Calculated properties

[r2SCAN+rVV10] rhombohedral Sc3HfFePd3Sb4 (#160): density = 7.91 g/cm³, energy above competing phases = 46 meV/atom, cohesive energy = 4.98 eV/atom, states at Fermi level = 0.15 per eV per atom
[r2SCAN meta-GGA] Zr3NbC4 (R-3m): shear modulus = 187 GPa, Young's modulus = 449 GPa
[r2SCAN+U] orthorhombic Mo3O5 (#47): formation energy = -1.65 eV/atom
[r2SCAN meta-GGA] monoclinic zinc metasilicate (#15): theoretical band gap = 3.30 eV
[r2SCAN meta-GGA] tetragonal V2Mn (#139) (remark: the magnetic order is undecided): magnetic moment = 0.00 μB/atom
[r2SCAN meta-GGA] PdPtCu2 (Fm-3m): centre of the filled Cu d states = -2.11 eV
[r2SCAN+Gutzwiller] layered perovskite Sr2MoO4: mass enhancement by the Gutzwiller approximation = 1.08, root-mean-square local moment along one axis by the Gutzwiller approximation, on the most magnetic site = 1.62 μB
[r2SCAN meta-GGA] Rb3AgO (Pm-3m), (111) surface (remark: perhaps lowered by a distortion): surface energy = 0.20 J/m2
[r2SCAN meta-GGA] SrSn2Se5 (Pna21): formation energy = -0.87 eV/atom
[r2SCANh] tetragonal CuTaWO6 (#113): theoretical least direct gap = 2.01 eV, theoretical band gap with spin-orbit coupling = 1.76 eV, density = 8.27 g/cm³, energy above competing phases = 45 meV/atom
[r2SCAN+U] orthorhombic copper metasilicate (#36) (remark: the magnetic order is undecided): largest atomic moment = 0.72 μB, magnetisation = 0.00 T, lead of parallel spins over the best other order = 0.0 meV per magnetic atom
[r2SCAN+rVV10] Ga2TaSe5 (P-1): density = 6.15 g/cm³, energy above competing phases = 90 meV/atom, cohesive energy = 4.19 eV/atom
[r2SCAN+rVV10] monoclinic Bi2SiS5 (#15): theoretical least direct gap = 1.92 eV
[r2SCAN meta-GGA] tetragonal BaMgSbF(001) (#129): surface energy = 0.71 J/m2
[r2SCAN meta-GGA] triclinic K14(TeSe2)(PO4)4(1-10) (#1) (remark: perhaps lowered by a distortion): surface energy = 0.39 J/m2
[r2SCAN meta-GGA] triclinic Cs2Se2O7(1-11) (#1): surface energy = 0.15 J/m2